[r2SCAN+rVV10] low-cristobalite SiO2(101) (single-silanol coverage: 4.9 nm⁻²), band of the Si-O stretch of OH bonded to Si (mixed with the motion of the slab's own bonds; the higher in wavenumber of 2 such; 2 modes per cell) at the reacting site after the step O-Hf(C5H5)(OH)2* + H2O → O-Hf(OH)3* + CpH (earlier: HfCp(NMe2)3 binds at O-H and loses NMe2 as HNMe2, then H2O replaces the grafted group's NMe2 with OH, releasing HNMe2 (twice)), cell area 1.6 nm² (remark: the product may have lower forms): mean length of the stretching bonds = 1.619 Å, Cartesian force constant between the bond's two atoms (along the bond) = 27.6 eV/Å², share of the named motion in the band = 71 %
[HSE06] magnesium oxide in No. 225, Va_{Mg}–Sc_{Mg} complex, charge 0, spin 1/2, about Cs symmetry, nucleus: Sc with 6 O at 2.03 to 2.18 Å, part of the defect, 4.59 Å from the atom with the most spin (remark: not checked against measurements; HSE06, which gave the structure, may spread the hole too far): quadrupole coupling eQVzz/h of ⁴⁵Sc = 8.74 MHz, field-gradient asymmetry η = 0.49
[r2SCAN+rVV10] (10-10) face of beta-Si3N4 carrying 4.5 NH2 and 4.5 NH groups per square nanometer, etch step (*N)2Si(OH)2 + H2O(g) → (*N)Si(OH)3 + *NH (H2O breaking the Si-N back bond, with a neighbouring group of the surface as the proton's relay; once the site has reacted with 1 H2O), 1.32 nm² surface cell (remark: this method missed its lab check on barriers): activation barrier (from the adsorbed state) = 1.84 eV, transition-state energy (relative to the separated reactants) = 1.17 eV, reverse barrier = 1.53 eV
[r2SCAN+rVV10 on r2SCAN geometries] an extra Pt atom in amorphous Al2O3, charge +4, Fermi level at mid-gap, mean over cells' lowest sites (remark: not checked against measurements; a learned potential made the glass; charge or spin leaves the guest in some cells; an electronic state is unsure): solution energy (against bulk Pt) = 9.10 eV, solution energy (against a free Pt atom) = 2.99 eV
[DD-PBE0 on HSE06 geometries] HfZrO4 in Pc, La on Hf's site next to Y on Zr's site, polar orthorhombic phase, Hf and Zr in alternate (001) planes, charge -1, spin 1/2, about C1 symmetry, nucleus: Zr with 7 O at 2.04 to 2.22 Å, 3.19 Å from the atom with the most spin (remark: this charge is never the stable one; the defect's images may have set the spin's place; the isotropic part lacks core polarization): axial ⁹¹Zr hyperfine coupling b (A∥ = a + 2b) = -0.34 MHz
[r2SCAN on HSE06 geometries] monoclinic hafnia in No. 14, W_{Hf}–Ca_{Hf} complex, charge -1, spin 1/2, about C1 symmetry, nucleus: W with 7 O at 1.90 to 2.22 Å, part of the defect and with the most spin (remark: transition-metal guests' couplings missed their lab check; the orbital term is left out, and may be large; the isotropic part lacks core polarization; in a test radical the isotropic part was over 25% off the all-electron value): axial ¹⁸³W hyperfine coupling b (A∥ = a + 2b) = 32.2 MHz
[HSE06-D3(BJ)//r2SCAN+rVV10] Ge(001)-(2×1), bare except at the reaction site, reaction SnH2* → Sn* + H2(g) (elimination from an adsorbed fragment; the group's H leaves with one of its own H atoms) bridging neighbouring atoms of two dimers in one row (Ge and Ge), 2.56 nm² surface cell (remark: not checked against measurements; a state with two lone dangling bonds may have a lower, spin-polarized form; the surface rearranged as it relaxed): activation barrier = 0.94 eV, reverse barrier (from the adsorbed products) = 0.73 eV
[r2SCAN] zinc-blende ZnSe, Va_{Zn}–In_{Zn} complex, charge -1, atom: In with 4 Se at 2.53 to 2.62 Å, part of the defect: Bader charge of In (ground state) = 1.11 e